Computed values

At the PBEsol + Boltzmann transport with a constant mean free path level, YAl2Si2 [P-3m1, #164] (r2SCAN structure) (remark: not checked against measurements) shows a transverse orbital magnetoresistance Δρ/ρ (averaged over three axes, with field times mean free path at 100 T nm) of 0.81 %, a transverse orbital magnetoresistance Δρ/ρ (averaged over three axes, with field times mean free path at 1000 T nm) of 30 %, a longitudinal orbital magnetoresistance Δρ/ρ (averaged over three axes, with field times mean free path at 100 T nm) of 0.62 % and a longitudinal orbital magnetoresistance Δρ/ρ (averaged over three axes, with field times mean free path at 1000 T nm) of 29 %.
According to HSE06 + Boltzmann transport with a constant mean free path, BaPdSb2 [Cmcm, #63] (r2SCAN structure, axes a < c < b) (remark: not checked against measurements; without dispersion, so weakly bound layers or chains may lie too far apart) has a transverse orbital magnetoresistance Δρ/ρ (averaged over three axes, with field times mean free path at 100 T nm) of 3.7 %, a transverse orbital magnetoresistance Δρ/ρ (averaged over three axes, with field times mean free path at 1000 T nm) of 67 %, a longitudinal orbital magnetoresistance Δρ/ρ (averaged over three axes, with field times mean free path at 100 T nm) of 1.7 % and a longitudinal orbital magnetoresistance Δρ/ρ (averaged over three axes, with field times mean free path at 1000 T nm) of 24 %.
According to HSE06 + Boltzmann transport with a constant mean free path, Nb6Zn7 [R-3m, #166] (r2SCAN structure) (remark: not checked against measurements) has a transverse orbital magnetoresistance Δρ/ρ (averaged over three axes, with field times mean free path at 100 T nm) of 4.5 %, a transverse orbital magnetoresistance Δρ/ρ (averaged over three axes, with field times mean free path at 1000 T nm) of 120 %, a longitudinal orbital magnetoresistance Δρ/ρ (averaged over three axes, with field times mean free path at 100 T nm) of 2.0 % and a longitudinal orbital magnetoresistance Δρ/ρ (averaged over three axes, with field times mean free path at 1000 T nm) of 30 %.
At the LAK + Boltzmann transport with a constant mean free path level, LaNi2AsN [Cmcm] (r2SCAN structure, axes a < c < b) (remark: not checked against measurements) shows a transverse orbital magnetoresistance Δρ/ρ (averaged over three axes, with field times mean free path at 100 T nm) of 2.0 %, a transverse orbital magnetoresistance Δρ/ρ (averaged over three axes, with field times mean free path at 1000 T nm) of 48 %, a longitudinal orbital magnetoresistance Δρ/ρ (averaged over three axes, with field times mean free path at 100 T nm) of 0.69 % and a longitudinal orbital magnetoresistance Δρ/ρ (averaged over three axes, with field times mean free path at 1000 T nm) of 13 %.
According to LAK + Boltzmann transport with a constant mean free path, CaRhIn4 [Pmma] (r2SCAN structure, axes b < c < a) (remark: not checked against measurements) has a transverse orbital magnetoresistance Δρ/ρ (averaged over three axes, with field times mean free path at 100 T nm) of 1.3 %, a transverse orbital magnetoresistance Δρ/ρ (averaged over three axes, with field times mean free path at 1000 T nm) of 38 %, a longitudinal orbital magnetoresistance Δρ/ρ (averaged over three axes, with field times mean free path at 100 T nm) of 0.52 % and a longitudinal orbital magnetoresistance Δρ/ρ (averaged over three axes, with field times mean free path at 1000 T nm) of 9.3 %.
According to HSE06 + Boltzmann transport with a constant mean free path, Hf2Au [I4/mmm, #139] (r2SCAN structure) (remark: not checked against measurements) has a transverse orbital magnetoresistance Δρ/ρ (averaged over three axes, with field times mean free path at 100 T nm) of 0.70 %, a transverse orbital magnetoresistance Δρ/ρ (averaged over three axes, with field times mean free path at 1000 T nm) of 26 %, a longitudinal orbital magnetoresistance Δρ/ρ (averaged over three axes, with field times mean free path at 100 T nm) of 0.50 % and a longitudinal orbital magnetoresistance Δρ/ρ (averaged over three axes, with field times mean free path at 1000 T nm) of 14 %.
At the r2SCAN + Boltzmann transport with a constant mean free path level, NbRh [Pmma] (r2SCAN structure, axes b < c < a) (remark: not checked against measurements) shows a transverse orbital magnetoresistance Δρ/ρ (averaged over three axes, with field times mean free path at 100 T nm) of 2.2 %, a transverse orbital magnetoresistance Δρ/ρ (averaged over three axes, with field times mean free path at 1000 T nm) of 46 %, a longitudinal orbital magnetoresistance Δρ/ρ (averaged over three axes, with field times mean free path at 100 T nm) of 0.61 % and a longitudinal orbital magnetoresistance Δρ/ρ (averaged over three axes, with field times mean free path at 1000 T nm) of 9.7 %.
At the r2SCAN + spin-orbit coupling + Boltzmann transport with a constant mean free path level, Ca3Ag8 [Im-3m, #229] (r2SCAN structure) (remark: not checked against measurements) shows a transverse orbital magnetoresistance Δρ/ρ (averaged over three axes, with field times mean free path at 100 T nm) of 6.7 %, a transverse orbital magnetoresistance Δρ/ρ (averaged over three axes, with field times mean free path at 1000 T nm) of 160 %, a longitudinal orbital magnetoresistance Δρ/ρ (averaged over three axes, with field times mean free path at 100 T nm) of 3.9 % and a longitudinal orbital magnetoresistance Δρ/ρ (averaged over three axes, with field times mean free path at 1000 T nm) of 45 %.
According to HSE06 + Boltzmann transport with a constant mean free path, LiCaPb [P-6m2, #187] (r2SCAN structure) (remark: not checked against measurements) has a transverse orbital magnetoresistance Δρ/ρ (averaged over three axes, with field times mean free path at 100 T nm) of 1.4 %, a transverse orbital magnetoresistance Δρ/ρ (averaged over three axes, with field times mean free path at 1000 T nm) of 37 %, a longitudinal orbital magnetoresistance Δρ/ρ (averaged over three axes, with field times mean free path at 100 T nm) of 0.32 % and a longitudinal orbital magnetoresistance Δρ/ρ (averaged over three axes, with field times mean free path at 1000 T nm) of 3.8 %.
At the LAK + Boltzmann transport with a constant mean free path level, CaPdSi [P21/c] (r2SCAN structure, axes b < a < c) (remark: not checked against measurements) shows a transverse orbital magnetoresistance Δρ/ρ (averaged over three axes, with field times mean free path at 100 T nm) of 1.6 %, a transverse orbital magnetoresistance Δρ/ρ (averaged over three axes, with field times mean free path at 1000 T nm) of 46 %, a longitudinal orbital magnetoresistance Δρ/ρ (averaged over three axes, with field times mean free path at 100 T nm) of 0.77 % and a longitudinal orbital magnetoresistance Δρ/ρ (averaged over three axes, with field times mean free path at 1000 T nm) of 18 %.
According to r2SCAN + Boltzmann transport with a constant mean free path, MAX-phase Mo2GaC (r2SCAN structure) (remark: not checked against measurements) has a transverse orbital magnetoresistance Δρ/ρ (averaged over three axes, with field times mean free path at 100 T nm) of 0.67 %, a transverse orbital magnetoresistance Δρ/ρ (averaged over three axes, with field times mean free path at 1000 T nm) of 24 %, a longitudinal orbital magnetoresistance Δρ/ρ (averaged over three axes, with field times mean free path at 100 T nm) of 0.23 % and a longitudinal orbital magnetoresistance Δρ/ρ (averaged over three axes, with field times mean free path at 1000 T nm) of 5.4 %.